Computed values

1. empressite (AgTe): HSE06 with spin-orbit coupling where it matters, averaged at 300 K, over all directions direction-averaged hole mass from HSE06 0.67 mₑ